CHGNet 0.3.0 (machine-learned potential) gives trigonal SrZnCdF<sub>6</sub> (P312, trigonal) (under biaxial strain of +2% in the (0001) plane) a strain energy of 2.520 meV per atom and a half-trace of the in-plane stress tensor (compression negative) of 1.264 GPa.

r²SCAN predicts that Au2CuPSe4 (I-4) has a highest Γ-point phonon frequency of the simulation cell of 335.0 cm^-1.